Calculated properties

[HSE06-D3(BJ)//r²SCAN+rVV10] β-ZrF4(100) surface, reaction Zr* + 4 F* + 3 CH3OH(g) → Zr vacancy + ZrF(OCH3)3(g) + 3 HF(g) at a top Zr atom (originally bonded to 6 F), 1.54 nm² cell (remark: r2SCAN+rVV10 missed its lab check on which materials etch): overall reaction energy per removed atom = 4.30 eV
[rev-vdW-DF2//r²SCAN+rVV10] fluorinated α-Al2O3(0001) with 10.2 F/nm², reaction Al* + 3 F* + 2 Zn(C2H5)2(g) → Al vacancy + AlF(C2H5)2(g) + 2 ZnF(C2H5)(g) at a top Al atom (originally bonded to 3 F and 3 O), in a rebuilt form of the surface, 1.37 nm² cell (remark: r2SCAN+rVV10 missed its lab check on which materials etch; the starting site has a lower form; the surface has many rebuilt forms, and lower ones may exist): overall reaction energy per removed atom = 5.30 eV
[RPBE//r²SCAN+rVV10] α-AlF3 (01-12) surface with one additional AlF3 unit on it, reaction Al* + 3 F* + 3 C2H6(g) → Al(C2H5)3(g) + 3 HF(g) at the added Al atom (originally bonded to 5 F), 1.92 nm² cell (remark: r2SCAN+rVV10 missed its lab check on which materials etch): overall reaction energy per removed atom = 7.81 eV
[ωB97M-V//r²SCAN+rVV10] amorphous HfO2 with 6.7 F per nm², reaction Hf* + 4 F* + 3 SiCl4(g) → Hf vacancy + HfFCl3(g) + 3 SiFCl3(g) at a top Hf atom (originally bonded to 5 F and 1 O), 1.19 nm² cell (remark: r2SCAN+rVV10 missed its lab check on which materials etch; one patch of a glass that a learned potential made; the surface is metastable, as it has a lower form): overall reaction energy per removed atom = 3.48 eV